[DFT-r2SCAN] interstitial B at the Σ5 (210)[001] symmetric tilt grain boundary in fluorite NiSi2, most stable site, one solute atom per 1.30 nm²: shortest B-Si distance from the solute = 1.98 Å, shortest B-Ni distance from the solute = 2.09 Å, Bader charge of the B solute = -2.53 e, Voronoi volume of the B solute = 10.1 Å³
[DFT-r2SCAN] B substituting for Si at the coincidence interface of C54 TiSi2(001) with Si-terminated 3C-SiC(111), most stable site, one solute atom per 0.59 nm², matched at 3:7 surface cells, rotated by 10.7°, SiC strained by 1.6% and 1%, with a the shortest axis and c the longest (remark: an idealized interface, with no sites tried inside the SiC): shortest B-Si distance from the solute = 2.01 Å, shortest B-Ti distance from the solute = 2.15 Å, Bader charge of the B solute = -1.98 e, Voronoi volume of the B solute = 12.2 Å³